At the HSE06 level, the (100) surface of β-Sr2CrO4 (Pna21) (ending in O (out of SrO) over Sr, SrO2, Cr, O, O, Cr, SrO2, O, Sr, SrO, SrO, O, Cr, O, O and CrO, from the bulk band edges) shows a VBM depth below vacuum of 4.07 eV.
At the HSE06 level, the (01-12) surface of Ba3SrBiO6 (R-3) (ending in half a plane of Ba2Sr2 over O, from the bulk band edges) shows a VBM depth below vacuum of 2.28 eV.
At the HSE06 level, the (100) tetragonal YAgTe₂ surface (P-42₁m) (Te-terminated, with YAg beneath, from the bulk band edges) shows a VBM depth below vacuum of 5.87 eV.
According to HSE06, the (01-12) rhombohedral ScAl(BO₃)₂ surface (R-3) (BO-terminated, with 2 O beneath, from the bulk band edges) has a VBM depth below vacuum of 9.27 eV.
At the r²SCAN level, the (11-20) LiNbO3-type ZnSnO₃ surface (R3c) (O-terminated, with O and O beneath, from the bulk band edges) shows a VBM depth below vacuum of 7.77 eV.
According to r2SCAN+rVV10, the (01-18) rhombohedral HgCdSeS surface (R3m) (terminated by CdS (out of HgCdSeS), with HgCdSeS beneath, from the bulk band edges) has a VBM depth below vacuum of 5.79 eV.
At the r²SCAN level, the (001) tetragonal Ba₃Sn₂ surface (P4₃2₁2) (Ba-terminated, with Sn beneath, from the bulk band edges) shows a VBM depth below vacuum of 2.16 eV.
According to HSE06, the (103) surface of chalcopyrite CdSnP2 (I-42d) (ending in half a plane of P over Sn, P and Cd, from the bulk band edges) has a VBM depth below vacuum of 5.25 eV.
At the HSE06 level, the (110) orthorhombic HgZn₃Se₄ surface (Pmn2₁) (HgSe-terminated, with ZnSe beneath, from the bulk band edges) shows a VBM depth below vacuum of 6.04 eV.
At the HSE06 level, the (0001) surface of BaSrAg2P2 (P-3m1) (ending in half a plane of Sr over AgP, from the bulk band edges) (remark: The ionisation energy lies outside the usual range, so it may be wrong) shows a VBM depth below vacuum of 1.21 eV.
At the r2SCAN+rVV10 level, the (001) tetragonal Cs₂HgO₂ surface (I4/mmm) (Cs-terminated, with O beneath, from the bulk band edges) shows a VBM depth below vacuum of 2.78 eV.
At the r²SCAN level, the (20-1) monoclinic La₂CrO₆ surface (C2/c) (terminated by 2 O, with O beneath, from the bulk band edges) shows a VBM depth below vacuum of 6.65 eV.
At the r²SCAN level, the (0001) surface of Bi2NiGaO6 (R3) (ending in Bi over 3 O, from the bulk band edges) shows a VBM depth below vacuum of 4.15 eV.
At the r²SCAN level, the (100) surface of Ca2B2O5 (P212121) (ending in CaO (out of Ca2BO4) over CaBO3 (out of Ca2BO4) and B, from the bulk band edges) shows a VBM depth below vacuum of 5.46 eV.
According to HSE06, the (112) kesterite-type Ag₂ZnGeS₄ surface (S-terminated, with Ag₂ZnGe beneath, from the bulk band edges) has a VBM depth below vacuum of 7.53 eV.
At the HSE06 level, the (112) surface of Sr2Cu3O4Br2 (I4/mmm) (ending in Sr over CuO2Br2, from the bulk band edges) shows a VBM depth below vacuum of 4.66 eV.
At the HSE06 level, the (101) surface of BaAl2O4 (P212121) (ending in Ba4O4 over O, from the bulk band edges) shows a VBM depth below vacuum of 5.83 eV.
According to r2SCAN+rVV10, the (010) orthorhombic Sc₂Te₃ surface (Fddd) (Sc₂Te₃-terminated, with Sc₂Te₃ beneath, from the bulk band edges) has a VBM depth below vacuum of 4.92 eV.
According to r2SCAN+rVV10, the (100) tetragonal Ga₂Te₅ surface (I4/m) (Te-terminated, with Te and Ga₂Te beneath, from the bulk band edges) has a VBM depth below vacuum of 5.76 eV.
At the r2SCAN+U level, the (112) orthorhombic CoCrO₄ surface (Cmcm) (O-terminated, with O beneath, from the bulk band edges) shows a VBM depth below vacuum of 7.64 eV.
At the HSE06 level, the (010) orthorhombic Ba₄Mn₃O₁₀ surface (Cmce) (BaO-terminated, with Mn beneath, from the bulk band edges) shows a VBM depth below vacuum of 4.62 eV.
According to HSE06, the (001) triclinic Gd₂W₄O₁₅ surface (P-1) (terminated by 2 O, with 2 W beneath, from the bulk band edges) has a VBM depth below vacuum of 10.36 eV.
According to HSE06, the (11-1) surface of NaFeZr2F11 (C2/m) (ending in F over F and Zr, from the bulk band edges) has a VBM depth below vacuum of 6.44 eV.
At the HSE06 level, the (10-14) rhombohedral AgTi₂(PO₄)₃ surface (R-3c) (O-terminated, with TiO beneath, from the bulk band edges) shows a VBM depth below vacuum of 7.71 eV.